First-principles data

Calculations on interstitial H (charge 0; as H on metal; nearest metals Zn at 1.7 Å, Zn at 2.8 Å, Ga at 3.2 Å, Ga at 3.3 Å and Ga at 3.4 Å) in amorphous GaZnO_x (Ga/Zn = 2/1) with LAK on r²SCAN geometries (remark: not checked against measurements; a learned potential made the glass; this form is never the stable one in HSE06) yield a standard deviation σ of the entire In, Ga and H hyperfine pattern in ESR of 17.0 mT, an rms EPR linewidth ΔB_rms (whole pattern, In, Ga and H hyperfine structure, top-contributing nucleus left out) of 0.7 mT and a PR_spin (fraction of cell, ≈170 atoms) of 0.026.

With r²SCAN, we obtain for amorphous indium gallium oxide (In:Ga = 1:1 in atomic ratio) with interstitial hydrogen (charge -1, with H bonded to Ga at 1.67 Å, In at 1.84 Å, and 2.38 Å from the nearest O) (remark: a learned potential made the glass; this method's wavenumbers just missed their lab check) a harmonic ν_max of H of 1828 1/cm and a net charge on H by Bader partitioning of -0.47 e.

Calculations on the gas-phase reaction SeH(NHtBu) → SeH(NH2) + Me2C=CH2 with transition-state theory on ωB97M(2)//PBE0-D3(BJ) (remark: not checked against measurements) yield a log10(k∞/s⁻¹) at 200 °C of -17.3, a log10(k∞/s⁻¹) at 300 °C of -11.8 and a log10(k∞/s⁻¹) at 400 °C of -8.0.

Calculations on [ZrF(OH)3(H2O)2] dissolved in water (distorted octahedral, singlet) with ωB97M-V/SMD//B3LYP-D4 with no outer waters yield a HOMO energy of -10.844 eV, a LUMO level (possibly a diffuse orbital) of 0.544 eV, an implicit solvation energy of -198.6 kJ/mol and a dipole moment of 15.30 D.

With optB88-vdW//r²SCAN+rVV10, we obtain for the reaction AsH3 → AsH2* + H* (opening one of the surface's Si-Ge bonds) on Si0.5Ge0.5(100)-2×1 surface with one hydrogen atom bonded to each end of every dimer (1.22 nm² cell) (remark: not checked against measurements; one random arrangement of the alloy) a reaction energy with the products still adsorbed, referenced to the separated reactants of -0.53 eV.

With HSE06, we obtain for a Si dangling bond (three O back bonds) near the SiO2/Si(001) interface (model 4) (3.3 Å into the amorphous SiO2 from interface 1) (remark: one site in one model; its depth differs with its charge; this method missed its lab check) an Et − Ev (+1/0), Si of 0.83 eV.

With r²SCAN+rVV10//rev-vdW-DF2, we obtain for the reaction Ta(N(CH3)2)3(NH2)* → Ta(HN(CH3)2)(N(CH3)2)2(NH)* on N-terminated ε-TaN(10-11) (remark: this method puts whole depositions too far uphill) a reaction energy with each species adsorbed separately of -0.17 eV.

Calculations on the Σ77 (8-23)[11-2] symmetric tilt grain boundary in CsCl-type RuAl with r²SCAN yield a minimum Al-Al distance of 2.52 Å, a smallest distance between an aluminum atom and any ruthenium atom of 2.38 Å and a minimum Ru-Ru distance of 2.29 Å.